{"formula": "trigonal TiTa3Co8", "sg": "P3m1, No. 156", "xc": "PBE", "density of states within about 0.4 eV of the Fermi level [states/eV per atom]": 1.360}
{"formula": "rhombohedral Si7C6Ge", "sg": "R3m, No. 160", "case": "at 1.5 gigapascals", "xc": "r2SCAN+rVV10", "density of states within about 0.4 eV of the Fermi level [states/eV per atom]": 0.112}
{"formula": "monoclinic SnGe10Si", "sg": "Pm, No. 6", "xc": "LDA", "density of states within about 0.4 eV of the Fermi level [states/eV per atom]": 0.057}
{"formula": "HfTi3Si4", "sg": "Pmc21", "xc": "PBE", "density of states within about 0.4 eV of the Fermi level [states/eV per atom]": 0.405, "energy relative to the P21/m order [meV/atom]": 3.266}
{"formula": "monoclinic Mg10TlGa", "sg": "C2, No. 5", "case": "(001) biaxial strain, ε = -3%", "xc": "LAK", "density of states within about 0.4 eV of the Fermi level [states/eV per atom]": 0.341, "mean in-plane stress, positive in tension [GPa]": -2.299}
{"formula": "MgTi2O4 spinel", "sg": "Fd-3m, No. 227", "xc": "SCAN", "density of states within about 0.4 eV of the Fermi level [states/eV per atom]": 0.581}
{"formula": "orthorhombic Ag2Nb3S6Te", "sg": "Amm2, No. 38", "xc": "r2SCAN+rVV10", "density of states within about 0.4 eV of the Fermi level [states/eV per atom]": 0.364}
{"formula": "monoclinic TaWS4", "sg": "Cm, No. 8", "xc": "PBE", "remark": "doubtful: the average over energy may be far from the value at the Fermi level itself, and can even change the other way", "density of states within about 0.4 eV of the Fermi level [states/eV per atom]": 0.318}